Simulation summary

Calculations on Au$_{4}$CaBaSi$_{4}$ (No. 65) with optB88-vdW (remark: doubtful: it includes the strain energy of another functional's geometry) yield a mixing energy relative to CaAu$_{2}$Si$_{2}$ and BaAu$_{2}$Si$_{2}$ in the I4/mmm structure of 15.87 meV atom⁻¹.